Calculated properties

Calculations on one impact of a neutral 50 eV Ar atom on α-cristobalite SiO2(101) with 2.4 OSiMe3 and 2.4 OH per nm² (incident along the normal, on a line that passes 1.79 Å from H 0.4 Å above the top and 1.19 Å from H 0.1 Å below the top, slab at 0 K, depths below the host's highest atom, negative above it) with r2SCAN molecular dynamics (remark: one trajectory, not a mean) yield a distance of the incident particle from the nearest target atom 423 fs into the simulation of 2.96 Å.